Simulation summary

Compound	Symmetry	Case	Functional	Remark	Result
AlN: AlN with 2 B and 1 Si added, and 2 Al removed, in charge state +2, structure c9688a	-	-	DFT-r2SCAN	-	energy relative to the starting structure -0.50 eV
monovacancy in HfO2 (CN = 4 site, Δμ(O) = −2.1 eV)	-	-	VASP (HSE06 single points, Freysoldt)	Fermi level 2 eV below the conduction edge	energy of formation 4.45 eV
Yb3Si5	P-62m	-	r2SCAN+rVV10	-	net magnetization 0.00 μB/atom
TmPt2Sn	P63/mmc	-	DFT-r2SCAN	4f moments left out	net magnetization 0.00 μB/atom
MnBi2	I4/mcm	-	DFT-r2SCAN	-	net magnetization 0.00 μB/atom
SrCaTi2O6	Pmc2_1	-	DFT-r2SCAN	-	enthalpy of formation -3.44 eV per atom
LuBiO4	Cmmm	(010)-oriented surface	band alignment in G0W0 (on r2SCAN's bands)	-	quasiparticle ionisation energy (IE) from G_0W_0 8.64 eV; depth of the G0W0 conduction band minimum below the vacuum level at the most stable surface 6.86 eV
Na2SnCl6	R-3	(01-15)-oriented surface, against: GaAs	r2SCAN+rVV10	-	ionisation potential (IP) with the slab's exchange-correlation functional 7.90 eV; electron affinity (EA) from the exchange-correlation functional used for the slab 4.28 eV
InP: the InP(110) surface with 1 Cl, 1 S and 2 H added, structure 73c122	-	-	our DFT code (PBEsol)	-	energy relative to the starting structure -0.04 eV
Li2ZnF4	P4_122	-	DFT-r2SCAN	-	net magnetization 0.00 μB/atom
BaRuGe	Cmcm	(010)-oriented surface	DFT-r2SCAN	-	workfunction 2.08 eV
lone Zr in HfO2, 3.2 nm on 1 nm of SiO2	-	-	DFT-PBEsol	-	equivalent oxide thickness 1.72 nm
CsNa2BaH5	C2	-	DFT-r2SCAN	-	theoretical band gap Eg 3.52 eV
LaLuAl2O6	R3	(11-20) surface, against: SiC	HSE06, with the vacuum from r2SCAN	-	ionisation energy calculated with HSE06 7.55 eV; depth of the HSE06 conduction band minimum below the vacuum level 0.79 eV
H–Si–NH–Si–OH dimers at −1% strain	-	-	DFT-PBE	-	steric and strain contribution to the energy 0.00 eV per dimer; ionisation energy 3.89 eV
CCH|Si3|H at −2.1% strain with 20×10¹² holes per cm²	-	-	VASP (PBE, rigid bands)	-	bandgap Stark shift 4 meV